Calculated properties

DFT (r2SCAN) gives Ba₄ScNb₃O₁₂ in Im3̄m, cubic a √⟨v_F²⟩ of 4.31 10⁵ m/s, an a-axis plasma frequency of 3.05 eV, an ωp,b of 3.05 eV and an unscreened plasma frequency along c of 3.05 eV.

DFT (r2SCAN) gives Cu₄Zn₃Al in R3̄m, rhombohedral a √⟨v_F²⟩ of 13.32 10⁵ m/s, an a-axis plasma frequency of 9.02 eV, an ωp,b of 9.02 eV and an unscreened plasma frequency along c of 8.58 eV.

DFT (r2SCAN) gives Ti₄Mo₃ in R3̄, rhombohedral a √⟨v_F²⟩ of 2.25 10⁵ m/s, an a-axis plasma frequency of 3.28 eV, an ωp,b of 3.28 eV and an unscreened plasma frequency along c of 2.63 eV.

DFT (r2SCAN) gives β-Ti₃Au in Pm3̄n, cubic a √⟨v_F²⟩ of 2.19 10⁵ m/s, an a-axis plasma frequency of 2.56 eV, an ωp,b of 2.56 eV and an unscreened plasma frequency along c of 2.56 eV.

DFT (r2SCAN) predicts that Hf₄CN₃ in I4/mmm, tetragonal has a √⟨v_F²⟩ of 9.63 10⁵ m/s, an a-axis plasma frequency of 7.99 eV, an ωp,b of 7.99 eV and an unscreened plasma frequency along c of 4.89 eV.

DFT (r2SCAN) gives Sc3ZrN3 in I-43m a √⟨v_F²⟩ of 2.48 10⁵ m/s, an a-axis plasma frequency of 1.97 eV, an ωp,b of 1.97 eV and an unscreened plasma frequency along c of 1.97 eV.

DFT (r2SCAN) gives CaB₃C in P4/mbm, tetragonal a √⟨v_F²⟩ of 7.15 10⁵ m/s, an a-axis plasma frequency of 3.65 eV, an ωp,b of 3.65 eV and an unscreened plasma frequency along c of 4.54 eV.

DFT (r2SCAN) gives Al₅Si₃ in Pmma, orthorhombic a √⟨v_F²⟩ of 9.67 10⁵ m/s, an a-axis plasma frequency of 7.57 eV, an ωp,b of 6.84 eV and an unscreened plasma frequency along c of 0.52 eV.

DFT (r2SCAN) predicts that Y₃Te₂Se in P3̄m1, trigonal has a √⟨v_F²⟩ of 5.91 10⁵ m/s, an a-axis plasma frequency of 4.50 eV, an ωp,b of 4.50 eV and an unscreened plasma frequency along c of 4.31 eV.

DFT (r2SCAN) gives HfGe in Pnma, orthorhombic a √⟨v_F²⟩ of 5.36 10⁵ m/s, an a-axis plasma frequency of 2.47 eV, an ωp,b of 2.72 eV and an unscreened plasma frequency along c of 2.64 eV.

DFT (r2SCAN) predicts that hexagonal yttrium disilicide has a √⟨v_F²⟩ of 7.79 10⁵ m/s, an a-axis plasma frequency of 7.85 eV, an ωp,b of 7.85 eV and an unscreened plasma frequency along c of 5.37 eV.

DFT (r2SCAN) predicts that Mo₂Pt in Cmcm, orthorhombic has a √⟨v_F²⟩ of 4.04 10⁵ m/s, an a-axis plasma frequency of 4.90 eV, an ωp,b of 4.19 eV and an unscreened plasma frequency along c of 4.52 eV.

DFT (r2SCAN) predicts that MgCu₄As₂ in R3̄m, rhombohedral has a √⟨v_F²⟩ of 6.32 10⁵ m/s, an a-axis plasma frequency of 3.68 eV, an ωp,b of 3.68 eV and an unscreened plasma frequency along c of 3.97 eV.

DFT (r2SCAN) predicts that Ba₂MgNbO₆ in Fm3̄m, cubic has a √⟨v_F²⟩ of 1.99 10⁵ m/s, an a-axis plasma frequency of 1.83 eV, an ωp,b of 1.83 eV and an unscreened plasma frequency along c of 1.83 eV.

DFT (r2SCAN) gives AgCdZn₂ in Cmcm, orthorhombic a √⟨v_F²⟩ of 14.14 10⁵ m/s, an a-axis plasma frequency of 8.46 eV, an ωp,b of 8.10 eV and an unscreened plasma frequency along c of 8.46 eV.

DFT (r2SCAN) predicts that LiCuSi in P6₃/mmc, hexagonal has a √⟨v_F²⟩ of 9.60 10⁵ m/s, an a-axis plasma frequency of 6.15 eV, an ωp,b of 6.15 eV and an unscreened plasma frequency along c of 7.80 eV.

DFT (r2SCAN) gives Mg₂PbN in R3̄m, rhombohedral a √⟨v_F²⟩ of 9.31 10⁵ m/s, an a-axis plasma frequency of 7.02 eV, an ωp,b of 7.02 eV and an unscreened plasma frequency along c of 2.43 eV.

DFT (r2SCAN) predicts that Ge3Te4 in R-3m has a √⟨v_F²⟩ of 6.05 10⁵ m/s, an a-axis plasma frequency of 4.73 eV, an ωp,b of 4.73 eV and an unscreened plasma frequency along c of 3.90 eV.

DFT (r2SCAN) predicts that γ-Cu3Sn in Fm-3m has a √⟨v_F²⟩ of 12.71 10⁵ m/s, an a-axis plasma frequency of 7.90 eV, an ωp,b of 7.90 eV and an unscreened plasma frequency along c of 7.90 eV.